First-principles data

- InAl3AsSb3 (Cm), at 1 GPa: QSGW computed band gap 1.4 eV